Y6Ir5Au in Immm was studied in r2SCAN, where its plasma energy ħω_p equals 4.83 eV, its rms Fermi velocity ⟨v_F²⟩^(1/2) equals 6.84 ×10⁵ m/s, its ρ·λ equals 15.0 ×10⁻¹⁶ Ω m², its minimum plasma frequency equals 3.60 eV, its largest principal value of ωp equals 5.41 eV and its electrical resistivity times electron mean free path (ρ·λ) for transport along the best axis equals 12.3 ×10⁻¹⁶ Ω m². Pb2C2O4Cl2 in C2/m was studied in r2SCAN shifted to the HSE06 gap, where its n (λ = 589 nm, E at 27° to a) equals 2.00, its refractive index at 589 nm for light polarized along b equals 2.09 and its n(589 nm) at 21° from c equals 2.17. Within r2SCAN, Au3Ca2Si in Pmm2 is found to have a formation energy from the elements of -0.73 eV per atom. Pd8Cr2Ge in Immm was studied in r2SCAN, where its average Bader volume of Cr equals 10.9 Å³, its average Bader volume of Pd equals 16.8 Å³ and its average Bader volume of Ge equals 12.0 Å³. In6ZnAu10 in C2/m was studied in r2SCAN, where its volume equals 20.3 A^3/atom. Within r2SCAN+rVV10, Ba8Rh3Pt in R-3m is found to have a worst-axis ρ0λ of 31.4 ×10⁻¹⁶ Ω m². Ca2ZnAl7 in P-4m2 was studied in r2SCAN, where its average Ca Bader charge equals 1.37 e, its average Zn Bader charge equals -0.82 e and its average Al Bader charge equals -0.27 e. Pt6FeY in P4/mmm was studied in r2SCAN, where its modulus of the Fe atomic spin moment with SO coupling equals 3.62 Bohr magnetons and its total spin magnetic moment with spin-orbit coupling equals 4.99 μB per formula unit. Within r2SCAN+U, TaFeBiO6 in P42nm is found to have a net magnetic moment μ of 0.00 μB/atom. HfCu3Cs2F12 in R-3m was studied in r2SCAN, where its K/G equals 2.02, its P-wave velocity VP equals 3.71 km/s, its S-wave velocity VS equals 2.03 km/s, its average speed of sound equals 2.26 km/s, its Debye temperature θD equals 263 K and its minimum lattice thermal conductivity κ_min equals 0.66 W m⁻¹ K⁻¹. Within r2SCAN, Au2RuLa8C in P-1 is found to have a main component Vzz of the EFG tensor at Ru of -5.50 ×10²¹ V/m², a ruthenium electric field gradient (EFG) asymmetry parameter of 0.25, an unsigned quadrupole coupling constant (QCC) of Ru of 61.2 MHz, a position of the highest-frequency peak in the ruthenium NQR spectrum of 18.1 MHz, a main component Vzz of the EFG tensor at C of 0.28 ×10²¹ V/m² and a carbon electric field gradient (EFG) asymmetry parameter of 0.71. Within HSE06, HgCs2F4 in I4/mmm is found to have a calculated Eg^dir of 5.27 eV, a calculated band-gap energy (incl. SOC) of 3.68 eV and a calculated direct gap Eg,dir with spin-orbit coupling included of 5.16 eV. WCr2B4 in Immm was studied in r2SCAN, where its number of electrons in occupied 5d states per W atom equals 4.8, its W 5d-band center vs. EF (occupied states) equals -4.91 eV, its number of electrons in occupied 3d states per Cr atom equals 5.1, its Cr 3d-band center vs. EF (occupied states) equals -2.63 eV, its number of electrons in occupied 2p states per B atom equals 2.5 and its B 2p-band center vs. EF (occupied states) equals -5.98 eV. ordered SrMg0.5Zn1.5Al2 in P-4m2 was studied in r2SCAN, where its formation energy from the elements equals -0.24 eV per atom. Y3Se2 in R-3m was studied in r2SCAN+rVV10, where its average Bader volume of Y equals 23.2 Å³ and its average Bader volume of Se equals 30.8 Å³. Within r2SCAN, ZrMg14Ca in P4/mmm is found to have a C_abs/V of a small sphere in water (400–700 nm) of 11 μm²/μm³ and a C_abs/V of a small sphere in water (700–1350 nm) of 2.8 μm²/μm³.